DFT results

MnCo$_{2}$Pt$_{8}$ in C2/m, monoclinic
functional: MACE-MPA-0 (machine-learned potential)
volume: 15 Å³/atom

Y$_{2}$W in I4/mmm, tetragonal, under 4 GPa pressure
functional: AM05
remark: doubtful: it relaxed to a cell whose proportions differ from the given one's by over 8%
density of states within about 0.2 eV of the Fermi level: 1.397 states/eV per atom
mean Fermi velocity: 3.397 10⁵ m/s

H4PbPCl3 in R3
functional: PBEsol
remark: without LO-TO splitting
top optical phonon: 2400 cm-1

Co4Sb4SeS3 in R3
functional: HSE06
energy of formation: -0.4 eV/atom

O3-NaCoO2 in R-3m, +0.5% uniaxial strain along [1-100]
functional: PET-OMat-S (machine-learned potential)
energy relative to the unstrained cell: 0.201 meV/atom
uniaxial stress, positive in tension: 1.344 GPa

Cu$_{4}$Ni in I4/mmm, tetragonal
functional: HISS
density of states within about 0.2 eV of the Fermi level: 0.286 states/eV per atom

Co$_{3}$Ni$_{5}$B$_{8}$ in Cm, monoclinic
functional: PBEsol
theoretical band gap: 0.0 eV

Ba$_{2}$FePbN$_{6}$ in P4/mmm, tetragonal
functional: PBEsol
net moment: 0.3 μB/atom